Computed values

## orthorhombic ordered ZrTe₀.₅Se₀.₅ (Pmc2₁), 1/1 superlattice
r²SCAN results
average bond length from Se to its 6 closest atoms: 2.888 Å

## Nb2SeS (Pmm2), 4 + 4 superlattice
r²SCAN results
average bond length from Se to its 6 closest atoms: 2.620 Å

## monoclinic MgPb₂SnSe₂S₂ (P2₁/m), 2/2 superlattice
HSE results
average bond length from Se to its 6 closest atoms: 2.984 Å
average bond length from S to its 6 closest atoms: 2.902 Å

## monoclinic ordered Ba₀.₅Ca₀.₅Se₀.₅Te₀.₅ (P2₁/m)
r²SCAN results
average bond length from Se to its 6 closest atoms: 3.190 Å